Computed values

* BaCoGe (P4/nmm), (101) surface, 14.8 Å film: r2SCAN (remark: doubtful: the cell isn't fully relaxed) density of states N(E) averaged over approximately E$_{F}$ ± 0.2 eV 0.543 states/eV per atom, spin polarisation near the Fermi level -25.18 %, maximum atom-resolved spin moment 1.148 μB